First-principles data

At the DFT-HSE06 level, Hf-site Tc in baddeleyite-type HfO2 (net spin 1 μB at charge -4 and 0 μB at charge -5) (remark: one charge is never the lowest (negative U); such barriers missed their lab check, and real ones can be far lower) shows a classical thermal barrier for electron capture from the 1D configuration-coordinate model, starting charge state -4 of 0.01 eV and a Marcus-theory energy barrier to electron capture, initial charge -4 of 0.01 eV.